Computed values

Within r2SCAN meta-GGA, rhombohedral CdHg3Se2Te2 [R3m, No. 160] is found to have a lattice constant a of 4.507 Å, a lattice constant c of 44.09 Å, a density of 7.241 g/cm³, a mean distance to the nearest neighbour of 2.736 Å and a shortest distance between two atoms of 2.672 Å.
A substitutional Al impurity at the Sn site (Al_Sn) in rhombohedral PbSnO3 (lead metastannate) [R-3c, No. 167] (site fraction 1/6) was studied in r2SCAN meta-GGA, where its lattice constant a equals 5.717 Å, its lattice constant c equals 13.87 Å, its mean distance from the doped site to its 6 nearest neighbours equals 1.954 Å and its change in volume per atom equals -3.073 %.
Within DFT (PBEsol), In substituting for Sn in Sn2OFBr [C2/m] (1 in 12) is found to have a lattice constant a of 5.636 Å, a lattice constant b of 12.31 Å, a lattice constant c of 5.669 Å, a mean distance from the doped site to its 4 nearest neighbours of 2.325 Å and a change in volume per atom of -0.375 %.
Cd substituting for In (next to 4 As) in In4AlN2As3 [Cm] (1 in 12) was studied in r2SCAN meta-GGA, where its lattice constant a equals 6.745 Å, its lattice constant b equals 3.894 Å, its lattice constant c equals 16.55 Å, its mean distance from the doped site to its 4 nearest neighbours equals 2.566 Å and its change in volume per atom equals -0.776 %.